Task: estimate the r²SCAN+rVV10 result for C26H32N4O8Zn [P-1].
Answer: electron m* at 19° relative to [110] 1.9 m_0 and electron m* at 15° relative to [1−10] 6.3 m_0

Task: estimate the r²SCAN+U+rVV10 result for MnLi2I4 [I-42m].
Answer: ab-plane effective electron mass 22 m_0

Q: What does r²SCAN+rVV10 give for CsRbAu2ZrTe4 [P2]?
A: The me*[100] is 0.38 m_0, the electron effective mass along b is 0.52 m_0 and the electron effective mass perpendicular to the ab plane is 2.5 m_0.

Q: What does r²SCAN+rVV10 give for C20H16Cl2O4S2 [P-1]?
A: The electron m* at 7° relative to [011] is 3.9 m_0, the electron m* at 24° relative to [1−11] is 19 m_0 and the electron eff. mass (16° off the (100) normal) is 32 m_0.

Task: estimate the r2SCAN result for Tc2RaO8 [C2/m].
Answer: electron eff. mass (17° off the (100) normal) 2.4 m_0, effective mass of electrons at an angle of 17° to the crystallographic c axis 3.6 m_0 and electron effective mass along b 21 m_0

Task: estimate the r2SCAN result for HoNaP2O7 [P21/c].
Answer: effective mass of electrons at an angle of 9° to the crystallographic c axis 0.51 m_0, electron effective mass along b 0.53 m_0 and electron eff. mass (9° off the (100) normal) 0.57 m_0

Task: estimate the r²SCAN+rVV10 result for Bi3AsTe3 [P21/m].
Answer: electron effective mass along b 0.12 m_0, electron m* at 24° relative to [101] 0.20 m_0 and electron m* at 6° relative to [10−1] 0.26 m_0

Q: What does r²SCAN+U give for CoV2O6 (cobalt metavanadate) [P21/c]?
A: The electron m* at 19° relative to [101] is 5.3 m_0, the electron effective mass along b is 5.3 m_0 and the electron m* at 20° relative to the a axis is 14 m_0.

Q: What does r2SCAN give for Pr4O8PCl [Pmn21]?
A: The me*[100] is 1.1 m_0, the electron effective mass along b is 2.9 m_0 and the electron mass parallel to the c-axis is 3.5 m_0.

Task: estimate the r²SCAN+rVV10 result for Np2YCs3Se6 [C2/m].
Answer: electron effective mass along b 0.34 m_0, electron eff. mass (6° off the (100) normal) 0.46 m_0 and effective mass of electrons at an angle of 6° to the crystallographic c axis 0.62 m_0

Q: What does r2SCAN give for SrGa2P4O14 [P-1]?
A: The electron m* at 18° relative to [110] is 0.48 m_0, the electron eff. mass (19° off the (100) normal) is 0.50 m_0 and the effective mass of electrons at an angle of 15° to the crystallographic c axis is 0.57 m_0.

Task: estimate the r2SCAN result for Li2LaNpO2Se2 [P4mm].
Answer: ab-plane effective electron mass 0.46 m_0 and electron mass parallel to the c-axis 0.93 m_0

Q: What does r²SCAN+rVV10 give for CuLaBaTeSeS [Pnma]?
A: The electron effective mass along b is 0.38 m_0, the me*[100] is 0.88 m_0 and the electron mass parallel to the c-axis is 1.6 m_0.

Task: estimate the r2SCAN result for ZnMgRb2F6 [P4/mmm].
Answer: ab-plane effective electron mass 0.56 m_0 and electron mass parallel to the c-axis 0.51 m_0

Task: estimate the r²SCAN+rVV10 result for LiBiO2 [Ibam].
Answer: electron mass parallel to the c-axis 0.17 m_0 and me*[100] 0.30 m_0

Q: What does r²SCAN+U give for β-VO(SO4) [Pnma]?
A: The me*[100] is 0.95 m_0, the electron effective mass along b is 1.6 m_0 and the electron mass parallel to the c-axis is 34 m_0.

Q: What does r2SCAN give for CrCa5N5 [C2/m]?
A: The electron effective mass along b is 0.48 m_0, the effective electron mass at 3° to the ab-plane normal is 0.91 m_0 and the electron m* at 3° relative to the a axis is 1.5 m_0.

Task: estimate the r²SCAN+rVV10 result for KGaSe2 [C2/c].
Answer: effective electron mass at 3° to the ab-plane normal 0.37 m_0 and effective mass of electrons in the plane perpendicular to that direction 0.22 m_0

Q: What does r2SCAN give for Dion–Jacobson Nb3Pb2RbO10?
A: The ab-plane effective electron mass is 0.31 m_0.

Q: What does r²SCAN+rVV10 give for Ca2MgBiSb [Cmc21]?
A: The me*[100] is 0.14 m_0, the electron mass parallel to the c-axis is 0.79 m_0 and the electron effective mass along b is 0.92 m_0.

Q: What does r²SCAN+rVV10 give for GaBeKCl4 [P21/m]?
A: The electron effective mass along b is 1.0 m_0, the electron eff. mass (6° off the (100) normal) is 2.1 m_0 and the effective mass of electrons at an angle of 6° to the crystallographic c axis is 3.2 m_0.

Q: What does r²SCAN+rVV10 give for C5H7N3O4 [P-1]?
A: The electron m* at 10° relative to the a axis is 4.2 m_0 and the conduction-band effective mass at 19° to the b direction is 19 m_0.

Task: estimate the r²SCAN+rVV10 result for coronene (C24H12).
Answer: electron effective mass along b 2.8 m_0, electron m* at 4° relative to the a axis 3.4 m_0 and effective electron mass at 4° to the ab-plane normal 32 m_0

Task: estimate the r²SCAN+U result for Mn3Cr2TiP6O24 [P1].
Answer: electron m* at 3° relative to [11−1] 0.97 m_0, effective mass of electrons at an angle of 4° to the crystallographic c axis 3.0 m_0 and electron m* at 5° relative to [1−10] 4.1 m_0

Task: estimate the r²SCAN+rVV10 result for La2SrSe4 [Pnma].
Answer: electron effective mass along b 0.62 m_0, electron mass parallel to the c-axis 0.67 m_0 and me*[100] 0.79 m_0

Q: What does r²SCAN+rVV10 give for C14H19NO4S [P21]?
A: The electron effective mass along b is 3.7 m_0, the electron m* at 11° relative to [10−1] is 4.8 m_0 and the electron eff. mass (22° off the (100) normal) is 14 m_0.

Task: estimate the r²SCAN+rVV10 result for Hg2ReBr8 [C2/m].
Answer: electron effective mass along b 16 m_0, electron m* at 6° relative to [101] 17 m_0 and effective electron mass at 22° to the ab-plane normal 23 m_0

Q: What does r2SCAN give for AlKGeO4 [P63]?
A: The ab-plane effective electron mass is 0.47 m_0 and the electron mass parallel to the c-axis is 0.50 m_0.

Q: What does r²SCAN+rVV10 give for YErTl2S4 [P2/m]?
A: The effective electron mass at 4° to the ab-plane normal is 0.65 m_0, the electron m* at 4° relative to the a axis is 1.1 m_0 and the electron effective mass along b is 1.2 m_0.

Task: estimate the r²SCAN+rVV10 result for ReAgNaCl6 [P-31c].
Answer: ab-plane effective electron mass 5.6 m_0 and electron mass parallel to the c-axis 15 m_0

Task: estimate the r2SCAN result for Ta2GaF11 [Ibam].
Answer: electron effective mass along b 2.3 m_0 and me*[100] 3.0 m_0

Q: What does r²SCAN+rVV10 give for B2TeO5 [C2/c]?
A: The electron m* at 12° relative to [10−1] is 2.5 m_0, the electron effective mass along b is 3.3 m_0 and the electron m* at 10° relative to [101] is 3.5 m_0.